According to HSE06-D3(BJ)//r2SCAN+rVV10, the etch step (*O)3SiH + HF(g) + NH3(g) → (*O)2SiHF + *OH + NH3(g) (HF breaking the Si-O back bond, with NH3 as the proton's relay) on α-cristobalite SiO2(101) with 4.9 Si-H per nm² (1.63 nm² cell) (remark: r2SCAN+rVV10 missed its lab check on barriers; a better way to the gas may need less; a higher saddle may lie on the way; the saddle covers only a later part of the step) has an overall barrier (largest rise from any state to a later one, desorption included) of 1.05 eV. At the rev-vdW-DF2//r2SCAN+rVV10 level, the etch step *RuO3 + *Cl → RuO3Cl(g) (the Ru is an adatom, and takes Cl from the terrace) on Ru(0001) with 6.0 Cl per nm² on its terrace (1.01 nm² cell) (remark: not checked against measurements; a higher saddle may lie on the way; the open-shell product is less sure; the saddle may be that of another motion) shows an overall barrier (largest rise from any state to a later one, desorption included) of 4.96 eV. At the BEEF-vdW on rescaled rev-vdW-DF2 geometries level, diffusion of subsurface O toward the Rh(100) surface (surface coverage of 10.4 O atoms per nm², 6 per supercell, most weakly adsorbed atom going from its most favorable site no deeper than 2.15 Å to its most favorable surface site, the rest left on the surface) (remark: not checked against measurements; the layer reconstructs the surface, and other reconstructions may be lower) shows an overall barrier (without zero-point energy) of 0.26 eV. At the RPBE on rescaled rev-vdW-DF2 geometries level, outward transport of hydrogen atoms at the NiSi₂ (111) facet terminated by silicon (surface coverage of 9.8 H atoms per nm², 5 per supercell, most weakly adsorbed atom going from its most favorable site no deeper than 2.58 Å to its most favorable surface site, the rest left on the surface) (remark: not checked against measurements) shows an overall barrier (without zero-point energy) of 0.31 eV. According to rev-vdW-DF2, outward diffusion of N at the Al-terminated RuAl(100) surface (1.4 N atoms/nm², from its most stable site 2.15 to 4.3 Å deep to that up to 2.15 Å deep) (remark: not checked against measurements) has an overall barrier (without zero-point energy) of 2.47 eV, a zero-point correction to the barrier of -0.04 eV and a rate prefactor (300 °C) of 1e+13 s⁻¹. At the rev-vdW-DF2 level, inward migration of H at the Al₃Ta(110) surface with Al termination (starting at the energetically preferred surface site and ending at the preferred site in the first 2.15 Å below the surface, 1.4 H atoms/nm²) (remark: not checked against measurements) shows an overall barrier (without zero-point energy) of 0.66 eV, a zero-point correction to the barrier of 0.04 eV and a rate prefactor (300 °C) of 7.3e+12 s⁻¹. According to BEEF-vdW on rescaled rev-vdW-DF2 geometries, outward transport of oxygen atoms at the Al₃Ti (110) facet terminated by aluminum (1.4 O/nm², most stable site at 2.15–5 Å depth → most stable site at depth ≤ 2.15 Å) (remark: not checked against measurements) has an overall barrier (without zero-point energy) of 0.18 eV. At the BEEF-vdW on rescaled rev-vdW-DF2 geometries level, carbon ingress at the (110) face of molybdenum (1.8 C/nm², most stable site at depth ≤ 2.15 Å → most stable site at 2.15–4.3 Å depth) shows an overall barrier (without zero-point energy) of 2.04 eV. At the r2SCAN+rVV10 on rescaled rev-vdW-DF2 geometries level, inward migration of F at the CoSi₂(111) surface with Si termination (most weakly bound atom of a 10.1 atoms/nm² F adlayer (5 per cell), the rest remaining adsorbed, from its most stable subsurface site within 2.58 Å of the surface to its most stable site at a depth of 2.58–5.16 Å) (remark: not checked against measurements; the thin clean slab is slightly more stable with its upper planes slid; a whole plane shifted sideways, so it may depend on the slab's size; metastable, as a structure with a displaced host atom lies lower) shows an overall barrier (without zero-point energy) of 0.58 eV. According to RPBE on rescaled rev-vdW-DF2 geometries, diffusion of subsurface H toward the Cu(111) surface (2.0 H/nm², most stable site at 2.15–4.3 Å depth → most stable site at depth ≤ 2.15 Å) has an overall barrier (without zero-point energy) of 0.33 eV. At the BEEF-vdW on rescaled rev-vdW-DF2 geometries level, fluorine outdiffusion at the silicon-terminated (111) surface of C54 TiSi₂ (axes a < b < c, the most weakly bound atom of an adsorbed layer of 10.3 F atoms/nm² (7 per cell), with the others left on the surface, from its most stable site 2.15 to 4.3 Å deep to that up to 2.15 Å deep) (remark: not checked against measurements; the clean surface is partly reconstructed; the layer reconstructs the surface, and other reconstructions may be lower; metastable, as a structure with a displaced host atom lies lower; the saddle leads to a state with a displaced host atom) shows an overall barrier (without zero-point energy) of 0.18 eV. According to RPBE//r2SCAN+rVV10, the etch step *TiCl2 + *Cl → TiCl3(g) (the Ti is an adatom, and takes Cl from the terrace) on Ti(0001) with 0.8 Cl per nm² on its terrace (1.19 nm² cell) (remark: not checked against measurements; its electronic state is in doubt; other bonds change too; r2SCAN+rVV10's magnetism here may be an artefact; the open-shell product is less sure) has an overall barrier (largest rise from any state to a later one, desorption included) of 3.61 eV. At the ωB97M-V//r2SCAN+rVV10 level, the etch step *Hf + *OH + HF(g) → *Hf-F + H2O(g) (HF turning OH into H2O; once the site has reacted with 1 HF) on bare (-111) surface of monoclinic HfO₂ (in-plane supercell area: 1.31 nm2) (remark: not checked against measurements; no saddle was found; the barrier from the intact adsorbed state is unknown) shows an overall barrier (largest rise from any state to a later one, desorption included) of 0.70 eV. At the r2SCAN+rVV10 level, the reaction O-H* + O-Zr(NEtMe)3* → (O)2Zr(NEtMe)2* + HNEtMe (later ligand exchange; following O-H* + Zr(NEtMe)4 → O-Zr(NEtMe)3* + HNEtMe; the grafted Zr is bonded to two O of the surface) on hydroxylated monoclinic ZrO2(-111), with 4.5 bridging OH per nm² (1.33 nm² cell) (remark: this method missed its lab check on barriers; other bonds change too) shows an overall barrier (largest rise from any state to a later one, desorption included) of 1.48 eV. At the HSE06-D3(BJ)//r2SCAN+rVV10 level, the ligand transfer F* + AlCl3 → Cl* + AlFCl2, which hands Cl to a top Al atom (originally bonded to 3 O and 3 F) on F-terminated α-Al₂O₃(0001) (15.3 F/nm²) (in-plane supercell area: 1.37 nm2) (remark: r2SCAN+rVV10 missed its lab check on barriers; a surface atom is also pulled from its site; the product has a lower form) shows an overall barrier (largest rise from any state to a later one, desorption included) of 3.07 eV. According to r2SCAN+rVV10 on rescaled rev-vdW-DF2 geometries, inward migration of nitrogen at the Al/Sc-terminated (111) surface of Al₃Sc (1.1 N/nm², most stable site at depth ≤ 2.15 Å → most stable site at 2.15–4.3 Å depth) (remark: not checked against measurements) has an overall barrier (without zero-point energy) of 1.46 eV.